First-principles data

Q: What does r2SCAN give for AlCu<sub>6</sub>Si (space group P4/mmm)?
A: The plasma frequency is 7.34 eV, the rms Fermi velocity is 9.54 ×10⁵ m/s, the resistivity times mean free path is 9.02 ×10⁻¹⁶ Ω m², the lowest plasma frequency is 6.94 eV, the highest plasma frequency is 7.53 eV and the resistivity times mean free path along best axis is 8.59 ×10⁻¹⁶ Ω m².

Task: estimate the r2SCAN+U result for AlO<sub>8</sub>VW<sub>2</sub> (space group P2/c).
Answer: theoretical band gap 1.3 eV

Task: estimate the r2SCAN+U result for Ba<sub>4</sub>Co<sub>3</sub>Cu<sub>5</sub>O<sub>24</sub>Sr<sub>4</sub> (space group P1).
Answer: magnetic moment 0.0 μB per atom

Task: estimate the r2SCAN result for Ba<sub>3</sub>YZn<sub>4</sub> (space group P4/mmm).
Answer: permittivity at 633 nm (ε1) -6.1 and permittivity at 633 nm (ε2) 12